First-principles data

Ti$_{4}$V in I4/m, no. 87 / RPA@r²SCAN / formation energy 0.11 eV/atom
Ag$_{2}$CuO$_{4}$Sb in P1, no. 1 / SevenNet-0 (machine-learned potential) / shear modulus (Hill average) 11.80 GPa / Young's modulus (Hill average) 33.29 GPa / Poisson's ratio (Hill average) 0.411 / longitudinal speed of sound in a polycrystal 3.525 km/s / transverse speed of sound in a polycrystal 1.372 km/s / elastic Debye temperature 186.1 K
Br$_{2}$ClCs$_{3}$ in Cmcm, no. 63 / DFT-PBEsol / hole mass (harmonic mean over directions) 1.734 m_e / shear modulus (Hill average) 5.45 GPa / Young's modulus (Hill average) 14.30 GPa / highest zone-centre vibration of the computed cell 111.1 cm⁻¹ / energy of mixing from CsCl and CsBr in the P63/mmc structure 3.095 meV/atom / Poisson's ratio (Hill average) 0.313
Cs$_{2}$Se$_{3}$Ti in Cmcm, no. 63, (010) in-plane biaxial strain of +1% / DFT-PBEsol / calculated band gap 0.84 eV
ordered AlAs$_{0.5}$Sb$_{0.5}$ in Pmm2, no. 25 / DFT-r2SCAN / formation energy -0.42 eV/atom
Li2ZnGeTe4 in I-4 / DFT-PBEsol / formation energy -0.47 eV/atom
MnHfO3 in R-3 / DFT-r2SCAN / lowest optical phonon at the zone centre (negative if imaginary) 117.3 cm⁻¹
Ga3Al2P3Sb2 in Imm2, -3% biaxial strain in the (001) plane / DFT-r2SCAN / volume 22.7 Å³/atom
B2 AlIr, (110) in-plane biaxial strain of +2.25% / DFT-r2SCAN / density of states within about 0.2 eV of the Fermi level 0.301 states/eV per atom / mean Fermi velocity 3.587 10⁵ m/s / energy relative to the unstrained cell 17.79 meV/atom / mean in-plane stress, positive in tension 8.903 GPa
BiS$_{3}$Si in P$\bar{3}$1m, no. 162 / rVV10 / electron effective mass 0.40 m_e
LaAg2GaS4 in I-4 / MACE-MPA-0 (machine-learned potential) / volume 25.6 Å³/atom
SrCuZnGa in R3m / TM (remark: doubtful: it includes the strain energy of another functional's geometry) / formation energy -0.21 eV/atom